Simulation summary

crystal  system  method  remark  result
reaction Ru(acac)2(CO)2* → Ru(CH3C(O)CC(CH3)O)(acac)(CO)2* + H* on Al-terminated RuAl(100)  acac: acetylacetonate  optB88-vdW//rev-vdW-DF2  the same calculation in rev-vdW-DF2 missed its lab check  activation energy (E_a) relative to the adsorbed reactant state 0.91 eV; E_TS − E(gas-phase reactant) -3.36 eV
electron-induced dipolar dissociation of gaseous Ti(NCO)4 into Ti(NCO)3⁺ and NCO⁻  -  r2SCAN-D4//ωB97X-D3(BJ)  not checked against measurements  thermochemical threshold E_th(0 K) 8.93 eV
gas-phase silylation reaction MoO2Br2 + SiHCl3 → MoO2(SiCl3)Br + HBr  -  transition-state theory with Eckart tunneling on CCSD(T)//ωB97X-D3(BJ)  not checked against measurements; its basis overbinds saddles with such heavy atoms, so the barrier is probably too low  log10 of the high-pressure-limit rate constant (cm³ molecule⁻¹ s⁻¹) at 100 °C -38.4; log10 of the high-pressure-limit rate constant (cm³ molecule⁻¹ s⁻¹) at 200 °C -33.3; log10 of the high-pressure-limit rate constant (cm³ molecule⁻¹ s⁻¹) at 300 °C -30.0; log10 of the high-pressure-limit rate constant (cm³ molecule⁻¹ s⁻¹) at 400 °C -27.6
F on O's site in amorphous Ga-Zn oxide (Ga:Zn = 1:2)  at an O site originally bonded to Ga at 1.89 Å, Zn at 1.96 Å, Zn at 2.01 Å, Zn at 2.02 Å  HSE06 (relaxed in HSE06)  a learned potential made the glass; not checked against measurements; one site in one model  incorporation energy of ½F2 into the O vacancy (initial charge 0, final charge +1, Fermi energy at the CBM, negative if exothermic) -4.25 eV; incorporation energy of ½F2 into the O vacancy (initial charge +2, final charge +1, Fermi energy at the CBM, negative if exothermic) -4.81 eV